Computed values

[LAK on r2SCAN geometries] InGaZnO4 in the amorphous phase, O atom (bonded to 1 Ga and 3 Zn; to 1 Ga and 2 Zn without the defect; 3.57 Å from the defect) at an O vacancy holding one H (charge +1; as H on metal; the missing O was bonded to 1 In, 1 Ga and 2 Zn; nearest metals Ga at 1.9 Å, In at 2.3 Å, Zn at 2.6 Å, Zn at 3.1 Å and In at 3.6 Å) (remark: such values missed their lab check; a learned potential made the glass; includes a lasting rearrangement of the glass): quadrupole coupling C_Q of ¹⁷O = 2.85 MHz